Formula; Space group; System; Functional; Remark; Result
Ca2TeO5; C2/c; neutral Te vacancy, 32-atom cell; BEEF-vdW; -; "total spin magnetic moment of the cell 2 μ_B; maximum local spin moment 0.512 μ_B"
Fe4Ir; I4/m; -; PBEsol; -; "C13 161.4 GPa; C33 303.7 GPa; C44 146.3 GPa; maximum local spin moment 2.467 μ_B; Poisson's ratio (Voigt–Reuss–Hill average) 0.288; longitudinal sound velocity v_l (polycrystalline) 5.465 km/s"
RbAg2AuSe2; #12; -; vdW-DF; doubtful: it relaxed to a cell whose proportions differ from the given one's by over 8%; "hole effective mass (harmonic mean over directions) 0.620 m₀; polycrystalline shear modulus in the Voigt-Reuss-Hill approximation 9.44 GPa; isotropic Young's modulus in the Voigt–Reuss–Hill (VRH) scheme 24.20 GPa; maximum zone-centre vibrational frequency of the computational cell 241.7 cm^-1; enthalpy of mixing ΔH_mix from the P-3m1 end members RbAg3Se2 and RbAu3Se2 -14.33 meV/atom; Poisson's ratio (Voigt–Reuss–Hill average) 0.282"
Y2NiZn; #123; -; SevenNet-0 (machine-learned potential); -; volume per atom 21.3 Å^3/atom